{"compound": "gaseous B(SiMe3)Cl2⁻", "system": "doublet, anion of: dichloro(trimethylsilyl)borane", "method": "ωB97X-D3(BJ)", "Hirshfeld atomic charge of B [e]": -0.19, "Hirshfeld charge on the trimethylsilyl ligand [e]": -0.29, "Hirshfeld atomic charge of each Cl [e]": -0.26, "B Hirshfeld spin population": 0.58, "Hirshfeld spin population on the trimethylsilyl ligand": 0.20, "Hirshfeld Nα − Nβ for each Cl atom": 0.11}
{"compound": "gaseous BH2(OH2)", "system": "name: aquadihydridoboron", "method": "ωB97X-D3(BJ)", "remark": "the neutral has a lower form", "Hirshfeld atomic charge of B [e]": -0.15, "Hirshfeld atomic charge of each terminal H bound to the B centre [e]": -0.10, "Hirshfeld charge on the aqua ligand [e]": 0.34, "B Hirshfeld spin population": 0.79, "Hirshfeld spin population of each monatomic H ligand on the central B": 0.06, "Hirshfeld spin population on the aqua ligand": 0.1}
{"compound": "gaseous BH2(NMe3)", "system": "name: dihydrido(trimethylamine)boron", "method": "ωB97X-D3(BJ)", "Hirshfeld atomic charge of B [e]": -0.17, "Hirshfeld atomic charge of each terminal H bound to the B centre [e]": -0.11, "Hirshfeld charge on the trimethylamine ligand [e]": 0.39, "B Hirshfeld spin population": 0.72, "Hirshfeld spin population of each monatomic H ligand on the central B": 0.05, "Hirshfeld spin population on the trimethylamine ligand": 0.17}
{"compound": "gaseous BO(OH)⁺", "system": "doublet, cation of: hydroxooxoboron", "method": "ωB97X-D3(BJ)", "Hirshfeld atomic charge of B [e]": 0.70, "net Hirshfeld charge on the single-atom oxygen ligand of the central boron [e]": 0.07, "Hirshfeld partial charge of the OH fragment [e]": 0.23, "B Hirshfeld spin population": 0.06, "unpaired spin population on the terminal O of the central B from Hirshfeld analysis": 0.86, "integrated spin density on the OH ligand (Hirshfeld partitioning)": 0.08}
{"compound": "gaseous BCl2(NCO)⁺", "system": "doublet, cation of: dichloro(isocyanato)borane", "method": "ωB97X-D3(BJ)", "Hirshfeld atomic charge of B [e]": 0.31, "Hirshfeld atomic charge of each Cl [e]": 0.29, "Hirshfeld charge on the isocyanato ligand [e]": 0.11, "B Hirshfeld spin population": 0.02, "Hirshfeld Nα − Nβ for each Cl atom": 0.49, "Hirshfeld spin population on the isocyanato ligand": 0.00}
{"compound": "gaseous B(NH2)2", "system": "name: diamidoboron", "method": "ωB97X-D3(BJ)", "Hirshfeld atomic charge of B [e]": 0.09, "Hirshfeld fragment charge of each amide (NH2) ligand [e]": -0.04, "B Hirshfeld spin population": 0.79, "Hirshfeld spin on each NH2 group": 0.11}
{"compound": "gaseous B(NH2)2⁺", "system": "singlet, cation of: diamidoboron", "method": "ωB97X-D3(BJ)", "Hirshfeld atomic charge of B [e]": 0.50, "Hirshfeld fragment charge of each amide (NH2) ligand [e]": 0.25}
{"compound": "gaseous B(NMe2)2⁺", "system": "singlet, cation of: bis(dimethylamido)boron", "method": "ωB97X-D3(BJ)", "Hirshfeld atomic charge of B [e]": 0.38, "net Hirshfeld charge of each dimethylamido group [e]": 0.31}
{"compound": "gaseous BOCl2⁻", "system": "singlet, anion of: dichlorooxoboron", "method": "ωB97X-D3(BJ)", "Hirshfeld atomic charge of B [e]": 0.10, "Hirshfeld atomic charge of O [e]": -0.55, "Hirshfeld atomic charge of each Cl [e]": -0.28}
{"compound": "gaseous BH2(OH)⁺", "system": "doublet, cation of: hydroxyborane", "method": "ωB97X-D3(BJ)", "Hirshfeld atomic charge of B [e]": 0.47, "min. Hirshfeld charge, single terminal H on central B [e]": 0.15, "maximum Hirshfeld charge q of an individual terminal H on the central B atom [e]": 0.16, "Hirshfeld partial charge of the OH fragment [e]": 0.22, "B Hirshfeld spin population": 0.26, "minimum Hirshfeld spin population ρs among H atoms bonded only to the central B": 0.25}
{"compound": "gaseous BCl3⁻", "system": "doublet, anion of: boron trichloride", "method": "ωB97X-D3(BJ)", "Hirshfeld atomic charge of B [e]": -0.14, "Hirshfeld atomic charge of each Cl [e]": -0.29, "B Hirshfeld spin population": 0.67, "Hirshfeld Nα − Nβ for each Cl atom": 0.11}
{"compound": "gaseous BBr2", "system": "name: boron dibromide", "method": "ωB97X-D3(BJ)", "Hirshfeld atomic charge of B [e]": 0.04, "Hirshfeld atomic charge of each Br [e]": -0.02, "B Hirshfeld spin population": 0.72, "Hirshfeld Nα − Nβ for each Br atom": 0.14}
{"compound": "gaseous BMe2(NCO)", "system": "name: (isocyanato)dimethylborane", "method": "ωB97X-D3(BJ)", "Hirshfeld atomic charge of B [e]": 0.24, "Hirshfeld partial charge on each Me ligand [e]": -0.05, "Hirshfeld charge on the isocyanato ligand [e]": -0.15}
{"compound": "gaseous BMe3(NCMe)", "system": "name: (acetonitrile)trimethylboron", "method": "ωB97X-D3(BJ)", "Hirshfeld atomic charge of B [e]": 0.07, "Hirshfeld partial charge on each Me ligand [e]": -0.14, "Hirshfeld charge on the acetonitrile ligand [e]": 0.35}
{"compound": "gaseous BClI⁻", "system": "singlet, anion of: chloroiodoboron", "method": "ωB97X-D3(BJ)", "Hirshfeld atomic charge of B [e]": -0.29, "Hirshfeld atomic charge of Cl [e]": -0.26, "Hirshfeld atomic charge of I [e]": -0.45}
{"compound": "gaseous BCl2(OH2)", "system": "name: aquadichloroboron", "method": "ωB97X-D3(BJ)", "Hirshfeld atomic charge of B [e]": -0.01, "Hirshfeld atomic charge of each Cl [e]": -0.16, "Hirshfeld charge on the aqua ligand [e]": 0.34, "B Hirshfeld spin population": 0.70, "Hirshfeld Nα − Nβ for each Cl atom": 0.11, "Hirshfeld spin population on the aqua ligand": 0.07}
{"compound": "gaseous BMe(OtBu)⁻", "system": "singlet, anion of: (tert-butoxo)(methyl)boron", "method": "ωB97X-D3(BJ)", "Hirshfeld atomic charge of B [e]": -0.30, "sum of Hirshfeld atomic charges over the CH3 ligand [e]": -0.30, "Hirshfeld partial charge of the tert-butoxo ligand [e]": -0.40}
{"compound": "gaseous BH2(NEtMe)", "system": "name: (ethylmethylamino)borane", "method": "ωB97X-D3(BJ)", "Hirshfeld atomic charge of B [e]": 0.10, "Hirshfeld atomic charge of each terminal H bound to the B centre [e]": -0.07, "net charge on the NEtMe moiety from Hirshfeld population analysis [e]": 0.05}
{"compound": "gaseous BCl(OMe)", "system": "name: chloro(methoxo)boron", "method": "ωB97X-D3(BJ)", "Hirshfeld atomic charge of B [e]": 0.13, "Hirshfeld atomic charge of Cl [e]": -0.09, "Hirshfeld charge on the methoxy ligand [e]": -0.04, "B Hirshfeld spin population": 0.74, "Cl Hirshfeld spin population": 0.14, "Hirshfeld spin population of the methoxide ligand": 0.13}
{"compound": "gaseous BH2Me⁺", "system": "doublet, cation of: methylborane", "method": "ωB97X-D3(BJ)", "Hirshfeld atomic charge of B [e]": 0.41, "min. Hirshfeld charge, single terminal H on central B [e]": 0.04, "maximum Hirshfeld charge q of an individual terminal H on the central B atom [e]": 0.11, "sum of Hirshfeld atomic charges over the CH3 ligand [e]": 0.45, "B Hirshfeld spin population": 0.27, "minimum Hirshfeld spin population ρs among H atoms bonded only to the central B": 0.01}
{"compound": "gaseous BMe2(AsH3)⁺", "system": "singlet, cation of: (arsine)dimethylboron", "method": "ωB97X-D3(BJ)", "Hirshfeld atomic charge of B [e]": 0.24, "Hirshfeld partial charge on each Me ligand [e]": 0.06, "Hirshfeld charge on the arsine ligand [e]": 0.63}
{"compound": "gaseous B(OiPr)3", "system": "name: triisopropoxyborane", "method": "ωB97X-D3(BJ)", "Hirshfeld atomic charge of B [e]": 0.28, "Hirshfeld charge on each isopropoxo ligand [e]": -0.09}
{"compound": "gaseous B(SiH3)3⁺", "system": "doublet, rearranged, cation of: tris(silyl)borane", "method": "ωB97X-D3(BJ)", "Hirshfeld atomic charge of B [e]": -0.15, "B Hirshfeld spin population": 0.40}
{"compound": "gaseous BMe2(OH2)⁺", "system": "singlet, cation of: aquadimethylboron", "method": "ωB97X-D3(BJ)", "Hirshfeld atomic charge of B [e]": 0.31, "Hirshfeld partial charge on each Me ligand [e]": 0.07, "Hirshfeld charge on the aqua ligand [e]": 0.55}